| Crystal | Symmetry | Method | Wavelength (dip in reflectance) [nm] | Reflectance (dip in reflectance) [%] |
|---|---|---|---|---|
| HfNi4Al | F-43m | r²SCAN | 570 | 52 |
| Fe2CoCuN | P4/mmm | r²SCAN | 420 | 42 |